{"compound": "hexagonal GaN", "system": "Ca–S complex (Ca_Ga–S_N), charge 0, atom: Ca with 4 N at 2.19 to 2.56 Å and 1 S at 2.53 Å, part of the defect", "method": "r²SCAN ΔSCF", "remark": "such values missed their lab check, which had only other elements", "Ca 2p core-level shift with respect to Ca_Ga in the -1 charge state [eV]": 0.28, "initial-state Ca 2p binding-energy shift with respect to the Ca_Ga defect with charge -1 [eV]": 0.38, "final-state screening term in ΔEB(Ca 2p) relative to Ca_Ga(q = -1) [eV]": -0.10}
{"compound": "reaction Al(iPr-amd)Cl* → Al(iPr-amd)* + Cl* on Al-terminated NiAl(100)", "system": "iPr-amd: N,N'-diisopropylacetamidinate", "method": "harmonic transition-state theory on optB88-vdW//rev-vdW-DF2", "remark": "the same calculation in rev-vdW-DF2 missed its lab check on barriers", "decadic logarithm of the forward rate coefficient in s⁻¹ at 200 °C": 4.8, "decadic logarithm of the forward rate coefficient in s⁻¹ at 300 °C": 6.2, "decadic logarithm of the forward rate coefficient in s⁻¹ at 400 °C": 7.1, "lg(k_rev/s⁻¹) at 300 °C, site-normalised, unit coverages": 6.9}
{"compound": "parallel bilayer of CdI2-type ZnBr2 on SnSe2 in AbC AbC stacking", "system": "site order bottom to top, uppercase = anion, coherently strained layers", "method": "optB86b-vdW", "remark": "not checked against measurements", "potential step (top vacuum minus bottom vacuum) [mV]": 112.6, "interlayer shear phonon frequency with the layers treated as rigid [cm-1]": 14.7, "rigid-layer LBM frequency [cm-1]": 27.4}
{"compound": "Cu", "space_group": "Fm-3m", "system": "Ni-F pair (Ni on Cu's site and F on Cu's site), 108-site supercell, 3.99 Å apart, on lattice sites 3.57 Å apart, sharing no host neighbours", "method": "RPBE on rescaled r²SCAN geometries", "remark": "the same calculation in r2SCAN missed its lab check on indium's pairs in Cu and Ag", "Eb (positive if bound) [eV]": -0.006}
{"compound": "product complex of the gas-phase protolysis Rh(CH2CHCHCH2)Cp + PH3 → Rh(CH2CHCHCH2)(PH2) + CpH", "system": "singlet state", "method": "ωB97X-D3(BJ)", "entropy difference ΔS vs. free reactants (298 K, 1 bar) [J/(mol K)]": -165.5, "Hirshfeld charge of the first reactant fragment [e]": 0.19}
{"compound": "reaction Ru(CH2CHCHCH2)(PhEt)* + O* → Ru(CH2CHCHCH)(PhEt)* + OH* on Ru(10-11)", "system": "PhEt: ethylbenzene", "method": "harmonic transition-state theory on optB88-vdW//rev-vdW-DF2", "remark": "the same calculation in rev-vdW-DF2 missed its lab check on barriers; an adsorbate's ring lies on the surface, and has nearly left its metal", "log10 k_fwd (s⁻¹ per site, unit coverages) at 200 °C": -2.3, "log10 k_fwd (s⁻¹ per site, unit coverages) at 300 °C": 0.5, "log10 k_fwd (s⁻¹ per site, unit coverages) at 400 °C": 2.4}
{"compound": "GeO2-on-germanium system with (001) substrate orientation", "system": "O atom (bonded to 2 Ge at 1.74 to 1.76 Å with an angle of 135°; 2.2 Å from the defect's centre; 0.2 Å into the amorphous GeO2 from the interface) at an O vacancy (charge 0; 0.9 Å into the Ge from the interface) in a stack", "method": "HSE06 ΔSCF", "remark": "atoms' shifts narrowly missed their lab check; one small model of the interface", "oxygen 1s binding energy minus its average over the interior of the amorphous GeO2 lacking the defect [eV]": -0.74}
{"compound": "rutile TiO2", "system": "Y on the Ti site, charge 0, spin 1/2, about C1 symmetry, nucleus: Y with 6 O at 2.15 to 2.20 Å, part of the defect, 3.52 Å from the atom with the most spin", "method": "PBEsol on HSE06 geometries", "remark": "the isotropic part lacks core polarization", "A_iso(⁸⁹Y) [MHz]": 0.52, "⁸⁹Y uniaxial hyperfine constant (A∥ − a_iso)/2 [MHz]": -0.04}
{"compound": "vitreous Hf2Si2O5N2", "system": "reaction Si-O + HCl → Si-Cl + H-O of one molecule with one Si-O bond, in the product state for one 1.61 Å bond selected for its low-energy transition state, attacked Si coordinated to 3 O and 1 N, leaving O to 2 Si at 176° to that bond", "method": "r²SCAN+rVV10", "remark": "a learned potential made the glass; the attacked bond doesn't fully break", "d(Si–O) between the attacked and leaving atoms [angstrom]": 1.88, "distance from the molecule-derived Cl to the attacked Si site [angstrom]": 2.13, "distance of the transferred hydrogen atom from the molecule's chlorine atom [angstrom]": 3.80, "interatomic distance between the departing O and the migrating H [angstrom]": 1.06}
{"compound": "gaseous ZnCl(OPh)", "system": "name: chloro(phenoxo)zinc", "method": "binary-encounter-Bethe (BEB) theory on G0W0 levels//ωB97X-D3(BJ)", "remark": "not checked against measurements", "electron energy at the peak of the ionisation cross section [eV]": 78}
{"compound": "monolayer WSe2 capped with amorphous HfO2", "system": "added F atom (bonded to 2 W at 2.10 to 2.11 Å with an angle of 100°; 2.1 Å into the monolayer WSe2 from the interface) at a Se vacancy with added 2 F (charge -1; spin moment 1 μB; 1.3 Å into the monolayer WSe2 from the interface) in a stack", "method": "HSE06 on HSE06+D3(BJ) geometries", "remark": "one small model of the interface", "ground-state IAO charge of F [e]": -0.48}
{"compound": "bare Co(0001) surface", "system": "F atom (bonded to C; one of 6 alike) of intact adsorbed hexafluorobutadiene, coverage = 1.19/nm2", "method": "RPBE ΔSCF on r²SCAN+rVV10 geometries", "remark": "not checked against measurements", "ΔEB(F 1s) + Φ(adsorbate-free surface), relative to the average over 6 F bonded to C in gaseous C4F6 [eV]": -3.40}
{"compound": "In-Ga-O in the amorphous phase (In:Ga at. ratio 1:2)", "system": "Ga atom (bonded to 4 O and 1 H; to 5 O without the defect; 1.87 Å from the defect) at an O vacancy holding one H (charge +1; as H on metal; the missing O was bonded to 1 In and 3 Ga; nearest metals Ga at 1.9 Å, Ga at 1.9 Å, Ga at 2.2 Å, In at 2.3 Å and Ga at 3.4 Å)", "method": "r²SCAN", "remark": "not checked against measurements; a learned potential made the glass; without the cell's charged background, about 0.2 eV higher per unit of positive charge; with the core hole its sign may differ", "ΔEB(Ga 1s, initial state) with respect to the pristine-film Ga average [eV]": 0.36, "initial-state Ga 1s core-level shift (CLS) from the same atom's binding energy in the pristine structure [eV]": 0.66}
{"compound": "pristine Rh(111)", "system": "band of the rock of CH3 bonded to N (the 3rd highest in wavenumber of 3 such; one mode per cell) at the reacting site before the step NMe2* + H* → HNMe2 (earlier: HNMe2 dissociates at a bond to H), cell area 1.0 nm²", "method": "rev-vdW-DF2", "remark": "such values missed their lab check in r2SCAN+rVV10", "wave number (harmonic) [cm-1]": 1034}
{"compound": "gaseous LaCl3(CO)", "system": "name: carbonyltrichlorolanthanum", "method": "ωB97X-D3(BJ)", "stockholder (Hirshfeld) charge on La [e]": 0.83, "Hirshfeld charge per Cl atom [e]": -0.33, "charge on the carbonyl ligand from Hirshfeld population analysis [e]": 0.17}
{"compound": "W interstitial in a-GeSe", "system": "charge state +5, averaged over the lowest-energy site in each cell", "method": "r²SCAN", "remark": "this method missed its lab check; a learned potential made the glass", "nearest-neighbour distance from W [angstrom]": 2.49}
{"compound": "hydroxylated wurtzite ZnO(0001) surface with 5.6 OH per nm² in bridge sites", "system": "F atom (bonded to Mo; accepting an H bond from O; one of 5 alike) of intact adsorbed MoF6, coverage = 0.92/nm2", "method": "HSE06 ΔSCF on r²SCAN+rVV10 geometries", "remark": "its lab check passed, but had no case like this; the slab has an unscreened polarization field; partly dissociated, with a bond stretched by over 18%; the slab's own field lowers the top's lines by roughly 0.2 eV against the substrate's; a bond of the surface opens", "F 1s core ionization energy (relative to the vacuum level of the surface with no adsorbate, calibrated using one experimental peak) [eV]": 687.69}
{"compound": "loss of one F atom from adsorbed SiFI3 to the Co/Si-terminated CoSi2(110) surface, leaving SiI3* and F*", "method": "harmonic transition-state theory on RPBE//rev-vdW-DF2", "remark": "the path may rise further; only an estimate, as no saddle converged; further bonds break past the saddle; the reactant is unbound in this method, so this means little", "decadic logarithm of the forward rate coefficient in s⁻¹ at 200 °C": 12.3, "decadic logarithm of the forward rate coefficient in s⁻¹ at 300 °C": 12.3, "decadic logarithm of the forward rate coefficient in s⁻¹ at 400 °C": 12.3}
{"compound": "monoclinic ZrO2", "system": "Au on the Zr site, defect charge -2, electron spin 1/2, point symmetry ~C1", "method": "r²SCAN on HSE06 geometries", "total spin-up minus spin-down population of the Au atoms [electrons]": 0.51, "total spin-up minus spin-down population of the O atoms [electrons]": 0.45, "total spin-up minus spin-down population of the Zr atoms [electrons]": 0.04}
{"compound": "gaseous (SiMeCl2)2", "system": "name: 1,1,2,2-tetrachloro-1,2-dimethyldisilane", "method": "G0W0@ωB97X-D3(BJ)//ωB97X-D3(BJ)", "remark": "not checked against measurements", "electron binding energy of occupied level 12, numbered downward from the highest with degenerate levels taken together [eV]": 23.2, "electron binding energy of occupied level 13, numbered downward from the highest with degenerate levels taken together [eV]": 25.1, "electron binding energy of occupied level 14, numbered downward from the highest with degenerate levels taken together [eV]": 25.8}
{"compound": "Si(100)(2×1)-H, one H atop each dimer atom", "system": "etch step (*Si)Si(OH)3 + H2O(g) + H2O(g) → *SiH + H2O(g) + Si(OH)4(g) (H2O breaking the last Si-Si back bond, with a second H2O as the proton's relay; once the site has reacted with 2 H2O), 1.18 nm² surface cell", "method": "rev-vdW-DF2//r²SCAN+rVV10", "remark": "r2SCAN+rVV10 missed its lab check on barriers; a higher saddle may lie on the way; the saddle may be that of another motion", "activation barrier relative to the adsorbed state [eV]": 1.22, "ΔETS (relative to the separated reactants) [eV]": 0.24, "energy barrier of the back reaction from the adsorbed products [eV]": 1.93}
{"compound": "bixbyite In2O3", "space_group": "Ia-3", "system": "Ir on In's site, charge +3, spin 3/2, on the In site with 6 O at a mean 2.18 Å, about S6 symmetry, nucleus: In with 6 O at 2.12 to 2.26 Å, 6.12 Å from the atom with the most spin, mean of 6 alike", "method": "PBEsol on HSE06 geometries", "remark": "the isotropic part lacks core polarization", "¹¹⁵In isotropic hyperfine constant [MHz]": -2.14, "axial component of the ¹¹⁵In hyperfine tensor, (A∥ − a_iso)/2 [MHz]": 0.16}
{"compound": "a-Si3N4 (NH2 areal density = 4.3 nm⁻², NH areal density = 4.3 nm⁻²)", "system": "etch step (*N)SiF3 + HF(g) + HF(g) → *NH + HF(g) + SiF4(g) (HF breaking the last Si-N back bond, with a second HF as the proton's relay; once the site has reacted with 2 HF), Si site, reactant r(Si-F) = 1.57, 1.58, 1.59 Å and r(Si-N) = 1.68 Å, rupture of the 1.68 Å bond, A_cell = 1.16 nm²", "method": "r²SCAN+rVV10", "remark": "its edge-sharing tetrahedra may be unusually reactive; one patch of a glass that a learned potential made; one site of one small amorphous model; the reference surface relaxed to a lower form; the surface is metastable, as it has a lower form", "slab HOMO energy vs. vacuum after reaction, with any gas-phase product removed [eV]": -4.67, "vacuum-aligned lowest unoccupied level of the product slab, free of gaseous products [eV]": -0.76, "Δμ⊥ per cell (outward positive, post-step minus pre-step surface, any gas product gone) [e Å]": 0.28}
{"compound": "MFM capacitor at 0 V (ferroelectric: Pca21 Hf0.5Zr0.5O2 (001), both electrodes: Nb (001))", "system": "8 cation planes thick, ordered alloy, bcc Nb strained to fit the film, abrupt single-domain model, polarization counted from cubic fluorite, planes counted from the interface that the polarization points away from", "method": "r²SCAN+rVV10", "remark": "not checked against measurements", "Fermi-level density of states of cation layer 1 [per eV per cation]": 0.13, "Fermi-level density of states of cation layer 2 [per eV per cation]": 0.0083, "Fermi-level density of states of cation layer 3 [per eV per cation]": 0.00054, "Fermi-level density of states of cation layer 4 [per eV per cation]": 5.3e-05, "Fermi-level density of states of cation layer 5 [per eV per cation]": 0.00011, "Fermi-level density of states of cation layer 6 [per eV per cation]": 0.0014}
{"compound": "Cu on an Al site at the Al-terminated θ-CuAl2(001)/N-terminated WC-type TaN(0001) coincidence interface", "system": "1 antisite/1.08 nm², 3:15 surface-cell match, twist angle 15°, strain in TaN of 0.1% and -3.7%", "method": "r²SCAN", "remark": "this method missed its lab check; an idealized interface, with no sites tried inside the TaN; the fracture surfaces are metastable; the conductor would break within itself first", "antisite-induced change in W_sep per atom, Rice–Wang thermodynamic model, antisite on the CuAl2 fracture surface (negative if embrittling) [eV]": -0.70, "ΔW_sep, antisite on the CuAl2 fracture surface, per unit area [J/m^2]": -0.10}
{"compound": "monoclinic HfO2", "system": "Nb–S complex (Nb_Hf–S_O), charge 0, spin 1/2, on the O site with 3 Hf at a mean 2.08 Å, about C1 symmetry, nucleus: O with 2 Hf at 2.07 to 2.08 Å and 1 Nb at 2.09 Å, 2.09 Å from the atom with the most spin", "method": "r²SCAN on HSE06 geometries", "remark": "the sign means little, as η is near 1", "¹⁷O CQ [MHz]": 2.21}
{"compound": "3C-SiC (F-43m) with V on 1.56% of the Si sites (7.6×10²⁰ cm⁻³)", "system": "periodic array of neutral dopants, at the undoped r2SCAN lattice, a competing form, site symmetry -43m", "method": "r²SCAN", "remark": "not checked against measurements", "energy above the most stable configuration (-42m site symmetry) [eV]": 0.12, "mean NN distance dNN of V [angstrom]": 1.963, "V off-centering distance [angstrom]": 0.00, "M_tot per dopant [Bohr magnetons]": 1}
{"compound": "the reaction Zr(CH3O)(MeCp)2(CH3)* → Zr(cyclo[C(CH2)CHCHCHCH])(CH3O)(MeCp)(CH3)* + H* on Si-terminated ZrSi2(021) (axes c < a < b)", "method": "RPBE//rev-vdW-DF2", "remark": "this method puts whole depositions too far uphill", "reaction energy at infinite separation of the adsorbed species [eV]": -0.15}
{"compound": "reactant complex of the gas-phase abstraction Cu(iPr-amd) + NH2 → Cu(CH3CH(CH3)NC(CH3)NC(CH3)CH3) + NH3", "system": "doublet; iPr-amd: N,N'-diisopropylacetamidinate", "method": "PBE0-D3(BJ)//ωB97X-D3(BJ)", "remark": "not checked against measurements", "H(298 K) − ΣH(free reactants, 298 K) [kJ mol⁻¹]": -210.0}
{"compound": "(Mg, Si)-codoped w-GaN with Mg on 16.7% and Si on 16.7% of cation sites", "system": "0% biaxially strained (0001) film, disorder represented by a single Ga32Mg8Si8N48 SQS, concerted polarization flip through the flat-layered hexagonal structure", "method": "PBEsol", "remark": "the same calculation in r2SCAN+rVV10 missed its lab check; real films switch at far lower fields", "Ec,int from the path's maximum slope, forward direction [MV/cm]": 40.4, "Ec,int from the path's maximum slope, backward direction [MV/cm]": 40.7}
{"compound": "a Ga vacancy near the interface of SiO2 on the polar faces of GaN", "system": "0.6 Å into the GaN from interface 1, the Ga face, (0001), of GaN against SiO2, at a site bonded to 3 N + 1 O", "method": "r²SCAN", "remark": "one site in one model; includes a wider rearrangement of the stack; the same calculation in HSE06 missed its lab check", "ε(+1/-2) − E_VBM, GaN [eV]": 1.98}
{"compound": "single Sb adatom at a close-packed step of Ta(110)", "method": "transition-state theory on r²SCAN+rVV10 with PBEsol's prefactor", "remark": "this method missed its lab check on barriers; the program warned about an electronic state; the slab's magnetism may be an artefact", "step-down hop rate per path at 25 °C [s⁻¹]": 7.9e-06, "step-down hop rate per path at 100 °C [s⁻¹]": 0.025, "step-down hop rate per path at 250 °C [s⁻¹]": 240, "step-down hop rate per path at 400 °C [s⁻¹]": 40000}